Calculated properties

Q: What does transition-state theory on optB88-vdW//r2SCAN+rVV10 give for the reaction Cl* + B2H6 → H* + B2H5Cl on dimerized Si(100)-(2×1) surface saturated with one Cl atom per dimer atom (10 Pa gas pressure, 1.18 nm² cell) (remark: r2SCAN+rVV10 missed its lab check on sticking probabilities)?
A: The Arrhenius activation energy of the reaction from the adsorbed state at 250 °C is 1.80 eV, the log10 k_fwd (k_fwd in s⁻¹, adsorbed reactant) at 250 °C is -6.1, the base-10 logarithm of the reverse rate coefficient in s⁻¹ at 250 °C is -3.9 and the log10 of the reaction probability at 250 °C is -18.9.

Task: estimate the transition-state theory on rev-vdW-DF2//r2SCAN+rVV10 result for the reaction RuO4 → RuO3* + O* at a full inhibitor layer of 3-hexyne (bound by hexyne → C6H9* + ½ H2; 3.2 per nm²), less one molecule per cell, on bare Ru(0001) surface (10 Pa gas pressure, 1.57 nm² cell) (remark: not checked against measurements; from a constrained structure, not a true saddle; with estimated vibrations).
Answer: Arrhenius activation energy of the reaction from the adsorbed state at 250 °C 0.38 eV, log10 k_fwd (k_fwd in s⁻¹, adsorbed reactant) at 250 °C 9.6 and log10 of the reaction probability at 250 °C 0.0

Q: What does transition-state theory on ωB97M-V//r2SCAN+rVV10 give for the reaction O-H* + HfI4 → O-HfI3* + HI on OH/NH-covered β-Si3N4(0001), with 6.0 OH nm⁻² and 6.0 NH nm⁻² (10 Pa gas pressure, 1.50 nm² cell) (remark: r2SCAN+rVV10 missed its lab check on sticking probabilities; a lower path may exist; includes a surface proton's move; the slab has a lower form)?
A: The Arrhenius activation energy of the reaction from the adsorbed state at 250 °C is 1.72 eV and the log10 k_fwd (k_fwd in s⁻¹, adsorbed reactant) at 250 °C is -3.2.

Task: estimate the transition-state theory on rev-vdW-DF2//r2SCAN+rVV10 result for the reaction [C2H5S]* + HfCl4 → Cl* + [C2H5S]HfCl3 at a full inhibitor layer of ethanethiol (bound by EtSH + OH* → C2H5S* + H2O; 3.3 per nm²), less one molecule per cell, on amorphous HfO2 with 6.7 OH/nm² (10 Pa gas pressure, 1.19 nm² cell) (remark: not checked against measurements; from a constrained structure, not a true saddle; one patch of a glass that a learned potential made; the true top may be higher; with estimated vibrations).
Answer: Arrhenius activation energy of the reaction from the adsorbed state at 250 °C 0.97 eV, log10 k_fwd (k_fwd in s⁻¹, adsorbed reactant) at 250 °C 3.8 and log10 of the reaction probability at 250 °C -0.1

Q: What does transition-state theory on HSE06-D3(BJ)//r2SCAN+rVV10 give for the reaction O-[C3H9Si]* + Hf(NMe2)4 → O-Hf(NMe2)3* + [C3H9Si]NMe2 (Hf(NMe2)4 = tetrakis(dimethylamido)hafnium) at a full inhibitor layer of (dimethylamino)trimethylsilane (bound by SiMe3(NMe2) + H* → SiC3H9* + C2H7N; 3.9 per nm²) on amorphous Ta2O5 with 4.7 OH per nm² (1.27 nm² cell, gas at 10 Pa) (remark: not checked against measurements; from a constrained structure, not a true saddle; one patch of a glass that a learned potential made; the slab has a lower form; with estimated vibrations)?
A: The Arrhenius activation energy of the reaction from the adsorbed state at 250 °C is 3.51 eV, the log10 k_fwd (k_fwd in s⁻¹, adsorbed reactant) at 250 °C is -25.4 and the log10 of the reaction probability at 250 °C is -38.2.

Task: estimate the transition-state theory on r2SCAN+rVV10 result for the reaction Ru(EtCp)2 → C14H17Ru* + H* (by C-H scission; Ru(EtCp)2 = bis(ethylcyclopentadienyl)ruthenium) at a full inhibitor layer of trimethoxy(propyl)silane (bound by Si(nPr)(OMe)3 → SiC5H13O2* + CH2O* + ½ H2; 2.0 per nm²), less one molecule per cell, on bare W(110) surface (10 Pa gas pressure, 1.48 nm² cell) (remark: not checked against measurements; the reference layer relaxed to a lower form; with estimated vibrations).
Answer: Arrhenius activation energy of the reaction from the adsorbed state at 250 °C 0.33 eV, lg(A/s⁻¹) for the forward reaction of the adsorbed reactant, T = 250 °C 13.1, log10 k_fwd (k_fwd in s⁻¹, adsorbed reactant) at 250 °C 10.0, base-10 logarithm of the reverse rate coefficient in s⁻¹ at 250 °C 2.6 and log10 of the reaction probability at 250 °C 0.0

Q: What does transition-state theory on ωB97M-V//r2SCAN+rVV10 give for the reaction C3H9OSi* + H2O → C3H10OSi + OH* at a full inhibitor layer of (dimethylamino)trimethylsilane (bound by SiMe3(NMe2) + H* → SiC3H9* + C2H7N; 3.4 per nm²) on amorphous TiO2 with 4.1 OH/nm² (10 Pa gas pressure, 1.46 nm² cell) (remark: r2SCAN+rVV10 missed its lab check on layers' densities and losses; one patch of a glass that a learned potential made)?
A: The Arrhenius activation energy of the reaction from the adsorbed state at 250 °C is 0.74 eV, the log10 k_fwd (k_fwd in s⁻¹, adsorbed reactant) at 250 °C is 4.2, the base-10 logarithm of the reverse rate coefficient in s⁻¹ at 250 °C is 11.7 and the log10 of the reaction probability at 250 °C is -7.8.

Q: What does transition-state theory on optB88-vdW//r2SCAN+rVV10 give for the reaction RuO4 → RuO3* + O* at a full inhibitor layer of ethanol (bound by EtOH → C2H5O* + ½ H2; 4.7 per nm²), less one molecule per cell, on bare Cu(111) surface (10 Pa gas pressure, 1.48 nm² cell) (remark: not checked against measurements; an unconfirmed saddle; its electronic state is in doubt; the inhibitors move aside, over an unknown barrier; with estimated vibrations)?
A: The Arrhenius activation energy of the reaction from the adsorbed state at 250 °C is 0.58 eV, the log10 k_fwd (k_fwd in s⁻¹, adsorbed reactant) at 250 °C is 7.6, the base-10 logarithm of the reverse rate coefficient in s⁻¹ at 250 °C is 9.6 and the log10 of the gross forward rate per site in s⁻¹ at 250 °C, not corrected for the reverse reaction is 4.3.